| crystal | system | method | remark | H(298 K) − ΣH(free reactants, 298 K) [kJ mol⁻¹] |
|---|---|---|---|---|
| gas-phase adduct of ScBr3 with Si2H6 preceding the silylation step that forms Sc(SiH3)Br2 and SiH3Br | singlet state | ωB97M-V//ωB97X-D3(BJ) | not checked against measurements | -47.2 |
| the reactant complex of the gas-phase ligand exchange TiCpCl3 + Al(CH3)3 → Ti(CH3)CpCl2 + Al(CH3)2Cl | singlet | r²SCAN-D4//ωB97X-D3(BJ) | not checked against measurements | -35.9 |
| product complex of the gas-phase ligand exchange Nb((CH3)3CN)(N(CH3)2)3 + AlH3 → NbH((CH3)3CN)(N(CH3)2)2 + AlH2(N(CH3)2) | singlet state | PW6B95-D3(BJ)//ωB97X-D3(BJ) | not checked against measurements | -188.1 |
| intermediate in the gas-phase formation of BClF2 and AlCl2F from BF3 and AlCl3 via ligand exchange | 2S+1 = 1, both reactant-side and product-side bonds present | ωB97M-V//ωB97X-D3(BJ) | not checked against measurements | -39.2 |
| the reactant complex of the gas-phase reaction WCl5 + Si(OCH3)(OSiH3)3 → W(CH3O)Cl4 + SiCl(OSiH3)3 | doublet; second reactant: a molecular model of a methoxy group; surface modeled: silica | PW6B95-D3(BJ)//ωB97X-D3(BJ) | not checked against measurements; strong spin-orbit coupling is left out | -84.9 |
| intermediate in the addition reaction MoOF4 + BCl3 → Mo(BCl2O)ClF4 in the gas phase | 2S+1 = 1, both reactant-side and product-side bonds present | PBE0-D3(BJ)//ωB97X-D3(BJ) | not checked against measurements | 34.1 |
| intermediate of the gas-phase ligand exchange RhCp(CO)2 + AlCl3 → RhCl(CO)2 + AlCpCl2 | 2S+1 = 1, both reactant-side and product-side bonds present | r²SCAN-D4//ωB97X-D3(BJ) | not checked against measurements | -27.7 |
| the product complex of the gas-phase abstraction IrF6 + SiCl3 → IrF5 + SiCl3F | triplet | PBE0-D3(BJ)//ωB97X-D3(BJ) | not checked against measurements; strong spin-orbit coupling is left out | -387.3 |
| the product complex of the gas-phase ligand exchange MoCl4 + SiH2I2 → MoCl3I + SiH2ClI | triplet | r²SCAN-D4//ωB97X-D3(BJ) | not checked against measurements | -24.4 |
| an intermediate of the gas-phase protolysis Si(CH3)3(N(CH3)2) + HI → SiI(CH3)3 + HN(CH3)2 | singlet, whose only reacting bonds are the old Si-N and the new H-N | PW6B95-D3(BJ)//ωB97X-D3(BJ) | not checked against measurements | -65.4 |
| product complex of the gas-phase protolysis RuCp2 + N2H4 → Ru(NH2NH)Cp + CpH | singlet state | r²SCAN-D4//ωB97X-D3(BJ) | not checked against measurements | 93.0 |
| TaI4···CH3I product complex formed by gas-phase abstraction from TaI5 by CH3 | total electron spin 1/2 | PW6B95-D3(BJ)//ωB97X-D3(BJ) | not checked against measurements; strong spin-orbit coupling is left out | -86.3 |
| an intermediate of the gas-phase ligand exchange TaF5 + AlH(CH3)2 → TaHF4 + Al(CH3)2F | singlet, with both the old and the new bonds | PBE0-D3(BJ)//ωB97X-D3(BJ) | not checked against measurements | -136.1 |
| reactant complex of the gas-phase oxidative addition Ir(acac)(CO) + H2 → IrH2(acac)(CO) | singlet; acac: acetylacetonate | ωB97M-V//ωB97X-D3(BJ) | not checked against measurements | -1.6 |
| product complex for the gas-phase silylation reaction Al(CH3)2Cl + SiH4 → Al(SiH3)(CH3)2 + HCl | singlet state | ωB97M-V//ωB97X-D3(BJ) | not checked against measurements | 150.3 |
| reactant-complex minimum on the gas-phase potential energy surface for HfCl4 + Si(OH)(OSiH3)3 → Hf(OSi(OSiH3)3)Cl3 + HCl | singlet; second reactant: a molecular model of a lone silanol; surface modeled: silica | PBE0-D3(BJ)//ωB97X-D3(BJ) | not checked against measurements | -79.3 |
| intermediate of the gas-phase ligand exchange Ru(CH3)Cp(CO)2 + AlH3 → RuH(CH3)(CO)2 + AlH2Cp | 2S+1 = 1, both reactant-side and product-side bonds present | PW6B95-D3(BJ)//ωB97X-D3(BJ) | not checked against measurements | -68.7 |
| gas-phase adduct of ScCl3 with Si2H6 preceding the silylation step that forms Sc(SiH3)Cl2 and SiH3Cl | singlet state | PW6B95-D3(BJ)//ωB97X-D3(BJ) | not checked against measurements | -51.0 |
| reactant complex of the gas-phase oxidative addition CoCp(CO) + SiH2Cl2 → CoH(SiHCl2)Cp(CO) | total spin 1 | ωB97M-V//ωB97X-D3(BJ) | not checked against measurements | -16.1 |
| the reactant complex of the gas-phase reaction MoO2Br2 + Si(NH2)4 → MoO(NHSi(NH2)3)(OH)Br2 | singlet; second reactant: a molecular model of an amino group; surface modeled: silicon nitride | r²SCAN-D4//ωB97X-D3(BJ) | not checked against measurements | -92.8 |
| ZrF3···SiH3F product complex formed by gas-phase abstraction from ZrF4 by SiH3 | total electron spin 1/2 | PW6B95-D3(BJ)//ωB97X-D3(BJ) | not checked against measurements | -10.7 |
| pre-reaction complex of the gas-phase protolysis ScCl3 + CH3CH(CH3)OH → Sc(CH3CH(CH3)O)Cl2 + HCl | singlet state | r²SCAN-D4//ωB97X-D3(BJ) | not checked against measurements | -149.0 |
| intermediate of the gas-phase ligand exchange Nb((CH3)3CN)(N(CH3)2)3 + SiH2Cl2 → Nb((CH3)3CN)(N(CH3)2)2Cl + SiH2ClN(CH3)2 | 2S+1 = 1, bonds present: old and new, off-path structure | PW6B95-D3(BJ)//ωB97X-D3(BJ) | not checked against measurements | -46.4 |
| intermediate of the gas-phase silylation Ir(CH2CHCHCH2)Cp + SiH4 → Ir(CH2CHCHCH2)(SiH3) + CpH | singlet spin state, its reacting bonds limited to the old iridium–carbon and the new iridium–silicon | PW6B95-D3(BJ)//ωB97X-D3(BJ) | not checked against measurements | -46.9 |